Calculated properties

Calculations on Sm₃Co₂Ge₄ (samarium cobalt germanide) (C2/m) with DFT (r2SCAN) yield a net moment without 4f moments of 0.00 μB per formula unit.
With hybrid DFT (HSE06), we obtain for Tm(SO₄)(OH) (P2₁/c) (remark: 4f levels left out) a theoretical least direct gap of 7.78 eV.